Compound	Space group	System	Theory	Result
SnGeSi$_2$Se$_8$	C2	neutral vacancy on the tin sublattice (V$_{Sn}$), 48-atom simulation cell	MGGAC	total spin moment m$_s$ of the cell 2 Bohr magnetons; highest spin moment of any atom 0.468 Bohr magnetons
La2Ni4AgP3	P-4m2	-	r²SCAN+rVV10	electronic DOS in a window of about ±0.4 eV centered on the Fermi energy 0.537 states/eV per atom
Y4InSe3	I4/mmm	-	r²SCAN+D3(BJ)	formation energy per atom -1.73 eV per atom
TaTi$_2$Fe$_3$As$_3$	Amm2	-	r²SCAN	calculated energy gap 0.00 eV
Sc4Zn3Al	R-3m	-	PET-OMAD-S (machine-learned potential)	elastic stiffness constant C$_{44}$ 37.20 GPa; Poisson's ratio (Hill) 0.262; longitudinal sound velocity v$_l$ (polycrystalline) 5.355 km/s; transverse wave speed c$_T$ in a polycrystalline solid 3.042 km/s; Θ$_D$ (elastic) 382.6 K
Ti$_2$NbC$_2$N	I4mm	neutral vacancy on the titanium sublattice (V$_{Ti}$) (next to 5 C and 1 N), 30-atom simulation cell	r²SCAN	electronic DOS in a window of about ±0.4 eV centered on the Fermi energy 0.277 states/eV per atom
V$_3$Zn$_2$N(0 0 1) surface	P4$_1$32	4.9 Å thick film	r²SCAN+rVV10	work function φ 4.18 eV
LiCa$_4$B$_3$N$_6$	Im-3m	calcium-site antimony (Sb$_{Ca}$), doped with 25% antimony	HSE	calculated largest gap near E$_F$ 2.579 eV; calculated E$_{gap}$ (HOMO-LUMO) 0.000 eV